[PBEsol] AgSn2Te3 in #71: Debye temperature from elastic constants = 188.4 K
[HISS] NbIrZn in #187: wavenumber of the lowest-lying optical phonon at the Brillouin zone centre (negative if imaginary) = 43.83 1/cm
[r²SCAN] Ti5V in #189: density = 4.831 g/cm^3, mean nearest-neighbour (NN) spacing = 2.802 angstrom, a = 5.011 angstrom, cell length c = 4.588 angstrom, average nearest-neighbor distance at the 12-coordinate V site = 2.844 angstrom
[PBEsol+U] TmBi2O4Br in #123, (001) plane strained biaxially by +0.75% (remark: doubtful: the cells may be in different spin or electronic states, so their differences needn't come from the stated change): ΔE vs. the undeformed cell = -132.3 meV per atom
[HSE06+D3] Ga2TeS in #186, +2.4% equibiaxial strain in (0001), other strain components zero (remark: without LO-TO splitting): highest optical phonon frequency at Γ = 301 1/cm
[HSE06] Hg2Zn3S3Se2 in #160: computed Eg^dir = 0.895 eV
[PBEsol] NaRbBi2Te4 in C2 (remark: without LO-TO splitting): highest optical phonon frequency at Γ = 150 1/cm
[HSE06] Sc2S3 in C2/m: computed bandgap = 1.92 eV; vs experimental value: Sc2S3 (Fddd): band gap 2.78 eV
[r²SCAN] Mg4Si3GeN8 in #1: wavenumber of the lowest-lying optical phonon at the Brillouin zone centre (negative if imaginary) = 197.6 1/cm, one-third of the trace of the high-frequency dielectric tensor = 4.207, long-wavelength index of refraction (isotropic average) = 2.051
[rVV10] L12 TaRh3: heat of formation = -0.59 eV/atom
[SevenNet-0 (machine-learned potential)] Ba4Au in #221: aggregate compressional wave velocity VP = 2.588 km/s, polycrystalline transverse sound velocity = 1.213 km/s, Debye temperature from elastic constants = 106.3 K
[r²SCAN] SrPd2As2 in #139 (remark: without LO-TO splitting): highest optical phonon frequency at Γ = 198 1/cm
[r²SCAN] LiMgBN2 in #119: computed bandgap = 2.97 eV
[r2SCAN+D3(BJ)] B2Se2ClF in #38: volume = 23.2 A^3/atom
[r²SCAN] Nb3Zn in #221: volume = 17.0 A^3/atom
[HSE06] Hf2NbBi in #123: Debye temperature from elastic constants = 272.9 K
[mBEEF] BaPb2SnTe4 in #123: heat of formation = -0.73 eV/atom
[r²SCAN] B6AsN5 in P31m: density = 4.100 g/cm^3, mean nearest-neighbour (NN) spacing = 1.629 angstrom, a = 4.682 angstrom, cell length c = 4.477 angstrom, N–neighbour distance averaged over the 4 closest atoms = 1.623 angstrom, As–neighbour distance averaged over the 4 closest atoms = 1.911 angstrom
[HSE06] Ti2Ir2BiSb in #115: computed bandgap = 1.66 eV
[r²SCAN] HfRhCuZn in #119: room-temperature resistivity = 60.3 μΩ·cm
[HSE06] CdZnS2 in #31, at the lattice parameters of HgZnS2 (remark: without LO-TO splitting): highest optical phonon frequency at Γ = 315 1/cm
[G0W0+BSE] Li2ScO6Cl in #148: Eb (lowest direct exciton) = 1.398 eV, index of refraction at 589 nm (excitons included) = 1.973
[r²SCAN] Mo3Cr in #71, (001) plane strained biaxially by +2%: volume = 15.0 A^3/atom
[HSE06] La2Bi2O4SeS in #6: volume = 20.6 A^3/atom
[PET-OMat-S+D3(BJ) (machine-learned potential)] SbAsSSe2 in #12: volume = 23.8 A^3/atom
[TPSS] MgH2CdO2Cl2 in #156: heat of formation = -1.42 eV/atom
[PBEsol] Co4NiPtGa6 in #139, at p = 10 GPa: wavenumber of the lowest-lying optical phonon at the Brillouin zone centre (negative if imaginary) = 76.85 1/cm
[r²SCAN] AlIn2N3 in #44 (remark: without LO-TO splitting): highest optical phonon frequency at Γ = 686 1/cm
[HSE06] ErFe2Si2 in #139: magnetization M = 1.00 μB per atom
[mTASK] CaPdNiP2 in #119, uniaxial strain ε = +3.6% along [001]: density of states within about 0.2 eV of the Fermi energy = 0.432 states/eV per atom
[r²SCAN] argentous fluoride in #194, (0001) plane strained biaxially by -1.2%: a = 3.117 angstrom, cell length c = 6.659 angstrom, density = 7.522 g/cm^3, mean nearest-neighbour (NN) spacing = 2.451 angstrom, distance from fluorine to the closest atom in its first coordination shell = 2.451 angstrom, maximum first-shell F–neighbour separation r_max = 2.451 angstrom; vs experimental value: unstrained AgF (rock salt (B1), Fm-3m): density 7.076 g/cm³
[TASK] Mg2Zn3SSe4 in #160, (10-10) plane strained biaxially by +1.6%: computed bandgap = 3.04 eV